Calculated properties

At the DFT (r2SCAN) level, MgWN<sub>2</sub> (P6<sub>3</sub>/mmc, #194) shows a shear strain at the peak stress of 18 % and an ideal shear strength of the (001) planes along a of 20.88 GPa. At the DFT (r2SCAN) level, Cd<sub>2</sub>MnTe<sub>3</sub> (P3m1, #156) shows a shear strain at the peak stress of 32 % and an ideal shear strength of the (001) planes along a of 2.07 GPa. At the DFT (r2SCAN) level, Mg<sub>3</sub>MnTe<sub>4</sub> (P-4m2, #115) shows a shear strain at the peak stress of 35 % and an ideal shear strength of the (001) planes along a of 4.51 GPa. At the DFT (r2SCAN) level, zirconium monoboride (R-3m, #166) shows a shear strain at the peak stress of 8 % and an ideal shear strength of the (001) planes along a of 1.86 GPa.